- bixbyite yttrium sesquioxide, Si–N defect pair (Si_Y–N_O), charge state -2, at the Y site coordinated by 6 O at 2.25–2.33 Å: r²SCAN (remark: such values missed their lab check, which had only other elements) initial-state Y 3d binding-energy shift from the perfect crystal (one atom 3.0 Å from the defect's centre, the lower in value of 2 sorts there) -0.77 eV, initial-state Y 3d binding-energy shift from the perfect crystal (one atom 3.0 Å from the defect's centre, the higher in value of 2 sorts there) -0.71 eV, initial-state Y 3d binding-energy shift from the perfect crystal (one atom 3.3 Å from the defect's centre) -0.56 eV, initial-state Y 3d binding-energy shift from the perfect crystal (one atom 3.5 Å from the defect's centre) -0.54 eV, initial-state Y 3d binding-energy shift from the perfect crystal (one atom 3.6 Å from the defect's centre) -0.25 eV, initial-state Y 3d binding-energy shift from the perfect crystal (one atom 4.0 Å from the defect's centre) -0.90 eV